PBE0-D3(BJ)//ωB97X-D3(BJ) gives the gas-phase dissociation GeF(dmamp) → Ge(dmamp) + F (dmamp: 1-dimethylamino-2-methyl-2-propoxo) (remark: not checked against measurements) a bond dissociation energy at 0 K of 5.54 eV.

DFT-r2SCAN gives an In atom (bonded to 7 O; 3.69 Å from the defect) at interstitial H (charge +1; as a hydroxyl; nearest metals Zn at 2.4 Å, Zn at 2.4 Å, In at 2.5 Å, Ga at 2.6 Å and Ga at 2.9 Å) in a-InGaZnO₄ cooled at a rate of 3 × 10¹² K/s (remark: not checked against measurements; a learned potential made the glass; includes a lasting rearrangement of the glass; without the cell's charged background, about 0.2 eV higher per unit of positive charge; with the core hole its sign may differ) an initial-state ΔBE(In 1s) vs. the In mean in the defect-free film of -0.19 eV and a ΔEB(In 1s, initial state) with respect to the same site in the defect-free cell of 0.08 eV.

PBE0-D3(BJ) predicts that gaseous AsH2(hmds) (hmds: bis(trimethylsilyl)amido) has a magnitude of the dipole moment of 0.34 D, an E_HOMO of -6.85 eV, a calculated energy difference between the LUMO and the HOMO of 6.48 eV, a zero-point energy (ZPE) of 643.6 kJ mol⁻¹, a standard molar entropy S°_m(298 K) of 561 J/(mol K) and a harmonic wavenumber of the most intense infrared absorption of 902 cm^-1.

r²SCAN ΔSCF on r²SCAN+rVV10 geometries predicts that a surface Ru atom (bonded to 9 Ru, and to C of the adsorbate; 1.2 Å below the adsorbate-free surface's top heavy atom; one of 2 alike) beside reacted GaMe3 (split into CH3Ga (on Ru) and 2 × CH3 (on Ru)) on Ru(0001)-(2×2) with 0.25 ML of O in hcp sites (θ = 0.99 nm⁻²) (remark: its lab check passed, but had no case like this; other products may be lower) has a Ru 3d5/2 binding energy (referenced to the Fermi level, calibrated to one measured line) of 279.63 eV, a Ru 3d5/2 chemical shift referenced to the substrate's own Ru 3d5/2 line of -0.37 eV, an initial-state part of BE(Ru 3d5/2) − BE(substrate Ru 3d5/2) of -0.32 eV and a Ru 3d5/2 core-level shift from the substrate line (final-state part only) of -0.05 eV.